First-principles data

Q: What does PBE0-D3(BJ) on r2SCAN+rVV10 geometries give for the reaction Si-O + H2 → Si-H + H-O of one molecule with one Si-O bond in Hf2Si2O5N2 with an amorphous structure (one scissile bond of 1.64 Å, chosen for a low-energy TS, Si under attack linked to 3 O and 1 N, leaving-group O linked to 1 Si and 2 Hf at 90° and 138° to the scissile bond) (remark: a learned potential made the glass)?
A: The calculated gap of the cell at Γ (before the molecule comes) is 4.96 eV and the calculated gap of the cell at Γ (with the molecule beside it, before it reacts) is 4.97 eV.

Task: estimate the PBE0-D3(BJ) on r2SCAN+rVV10 geometries result for the reaction Ge-Se + CH3OH → Ge-OCH3 + H-Se of one molecule with one Ge-Se bond in GeSe with an amorphous structure (single representative bond, d(Ge–Se) = 2.4 Å, ∠Ge–Se–Ge = 96°, attacked Ge bonded to 2 Se + 2 Ge, leaving Se to 2 Ge) (remark: a learned potential made the glass).
Answer: calculated gap of the cell at Γ (before the molecule comes) 1.97 eV, calculated gap of the cell at Γ (with the molecule beside it, before it reacts) 1.92 eV and calculated gap of the cell at Γ (at the transition state) 1.95 eV